Calculated properties

In at an Pd site in a-Pd80Si20, mean value over the sites sampled by PBEsol on r²SCAN geometries (remark: not checked against measurements; a learned potential made the glass; only 2 sites gave a value; sites were chosen for an easy hop of the host's atom) -> dopant–vacancy pair binding energy, adjacent Pd vacancy, positive if attractive 0.16 eV
Au at an Pd site in a-Pd80Si20, mean value over the sites sampled by r²SCAN (remark: not checked against measurements; a learned potential made the glass; sites were chosen for an easy hop of the host's atom) -> dopant–vacancy pair binding energy, adjacent Pd vacancy, positive if attractive 0.03 eV, vacancy exchange barrier with a neighboring Pd vacancy 0.25 eV